First-principles data

- clean TiN(100) surface, recoil ejection of N from the surface, kick 25° from the outward normal at a random open azimuth to the N atom, which has 5 N-Ti bonds to the surface and is outermost, 0.71 nm² cell at 0 K, one trajectory after a recoil of 11.89 eV: r2SCAN molecular dynamics restoring force on the nitrogen atom at t = 5.01 fs 2.82 eV/Å, restoring force on the nitrogen atom at t = 9.64 fs 3.58 eV/Å, restoring force on the nitrogen atom at t = 14.8 fs 4.58 eV/Å, restoring force on the nitrogen atom at t = 21.84 fs 3.27 eV/Å, restoring force on the nitrogen atom at t = 30.16 fs 1.91 eV/Å, restoring force on the nitrogen atom at t = 41.08 fs 1.00 eV/Å